CaCu5-type YCu5 [P6/mmm, hexagonal], crystal structure from r2SCAN / PBEsol + Boltzmann transport with a constant mean free path (remark: the same calculation in r2SCAN missed its lab check; so anisotropic that a polycrystal's value can lie far from the mean) / low-field Hall coefficient R0 for H ∥ a at T = 295 K: -0.560 ×10⁻¹⁰ m³/C / ordinary weak-field Hall coefficient at 295 K with the field along the c axis (negative for electron-like carriers): -3.47 ×10⁻¹⁰ m³/C / ordinary Hall coefficient R0 in the weak-field limit at 295 K, averaged over directions (negative for electron-like carriers): -1.53 ×10⁻¹⁰ m³/C
α-cristobalite SiO2 (101) with silanol number αOH = 4.9 nm⁻² (single silanols), Al atom (in C4H10Al; bonded to 2 C, and to 2 O of the surface) of the adsorbed product of the step O-H* + AlEt3 → O-AlEt2* + C2H6, areal coverage of 0.61 per square nanometer / HSE06 ΔSCF on r2SCAN+rVV10 geometries (remark: not checked against measurements; the product may have lower forms) / Al 2p3/2 core-level shift (CLS) referenced to Al with 3 bonded C neighbors in the isolated AlEt3 molecule: -0.26 eV
freestanding HfO2 membrane with (-111) faces and 6 cation layers, derived from the monoclinic P21/c polymorph, Ca-doped in the first subsurface cation layer, 1 Ca on Hf sites and 1 oxygen vacancy per 44 Å², unpassivated / r2SCAN+rVV10 (remark: not checked against measurements) / average effective coordination number (ECN) of calcium atoms: 6.6 / mean Ca bond distance: 2.283 Å / avg. Ca partial charge (Bader): 1.57 e / distance from the O vacancy to the nearest Ca atom: 1.96 Å / mean bond-vector change far from the dopant atoms: 0.05 Å
amorphous InGaZnO_x (In/Ga/Zn molar ratio 1/3/6), Ga atom (bonded to 4 O; 3.97 Å from the defect) at interstitial H (charge -1; as H on metal; nearest metals Zn at 1.7 Å, In at 1.9 Å, Zn at 2.8 Å, Zn at 2.9 Å and Zn at 3.2 Å) / DFT (r2SCAN) (remark: such values missed their lab check; a learned potential made the glass; usually not the lowest form at this charge) / quadrupole interaction constant C_Q of the ⁷¹Ga nucleus: -8.4 MHz / EFG tensor asymmetry: 0.10